HfZrIn (P4/nmm) was studied in HISS, where its V/N equals 23.1 Å^3/atom.

Rb2GeAs2 (Ibam) was studied in PBEsol, where its bulk elastic modulus equals 20 GPa.

Within PET-MAD-S 1.6 (machine-learned potential), In4AlPSb4 (R3m) is found to have an arithmetic mean of the Voigt and Reuss shear moduli of 22.83 GPa, a polycrystalline Young's modulus (Hill) of 59.03 GPa, an elastic modulus C11 of 81.54 GPa, an elastic modulus C12 of 31.23 GPa, an elastic modulus C13 of 27.77 GPa and an elastic modulus C33 of 91.24 GPa.

Ca2Rh3Sb (R-3m) (on the lattice of Ca2Rh3As) was studied in r2SCAN, where its electronic DOS in a window of about ±0.2 eV centered on the Fermi energy equals 0.488 states/eV per atom, its unscreened plasma energy averaged over polarisation directions equals 3.791 eV, its unscreened plasma energy in the basal plane equals 3.430 eV, its c-axis Drude plasma frequency equals 4.426 eV, its mean ρ0 × λ over crystal directions equals 16.53 10⁻¹⁶ Ω m² and its product of resistivity and electron mean free path in the ab plane equals 18.02 10⁻¹⁶ Ω m².

Sc4As3S (No. 65) (+1% biaxial strain parallel to (001)) was studied in LDA, where its electronic DOS in a window of about ±0.2 eV centered on the Fermi energy equals 0.238 states/eV per atom, its strain energy per atom equals 2.371 meV/atom and its average in-plane normal stress (+ tensile, − compressive) equals 2.046 GPa.

Hf2Ta2C3N (No. 47) was studied in PBEsol, where its electronic DOS in a window of about ±0.2 eV centered on the Fermi energy equals 0.231 states/eV per atom, its arithmetic mean of the Voigt and Reuss shear moduli equals 201.3 GPa, its polycrystalline Young's modulus (Hill) equals 491.9 GPa, its Poisson's ratio (Hill) equals 0.222, its longitudinal wave speed cL in a polycrystal equals 6.345 km/s and its transverse elastic wave velocity in the polycrystal equals 3.795 km/s.

Mg2CuAl (No. 38) was studied in HSE06, where its formation energy from the elements equals -0.06 eV atom⁻¹.

Cs2SrCdCl6 (No. 225) (+1.6% biaxial strain in (110), no Poisson relaxation) was studied in r2SCAN+D4 (remark: without LO-TO splitting), where its highest-frequency Γ mode without LO–TO splitting equals 273 cm-1.

Within rSCAN, GaAl2P2As (No. 156) (uniaxial strain ε = -1% along [11-20]) is found to have a calculated minimum direct band gap of 2.038 eV.

Mo (No. 70) was studied in PBEsol, where its electronic DOS in a window of about ±0.2 eV centered on the Fermi energy equals 0.739 states/eV per atom and its average vF equals 5.151 10⁵ m/s.

Within MACE-MPA-0 (machine-learned potential), Sc2TiZnC (No. 123) is found to have a bulk elastic modulus of 93 GPa.

Within rVV10, Zr2TiSe3Te3 (No. 156) is found to have an elastic modulus C33 of 42.48 GPa, an elastic modulus C44 of 12.70 GPa and a Poisson's ratio (Hill) of 0.241.

VRh2Ag (No. 40) was studied in r2SCAN, where its formation energy from the elements equals -0.06 eV atom⁻¹.

Within MACE-MPA-0 (machine-learned potential), Ti3N (No. 65) is found to have a V/N of 13.8 Å^3/atom.

Ba2HfZrSi2O10 (No. 2) was studied in PBEsol, where its mean clamped-ion dielectric constant equals 3.800 and its orientationally averaged refractive index in the long-wavelength limit equals 1.949.

Within SevenNet-l3i5 (machine-learned potential), WGe (No. 198) (uniaxial strain ε = -3% along [111]) is found to have a lowest zone-center optical phonon frequency (negative if imaginary) of 52.38 cm-1.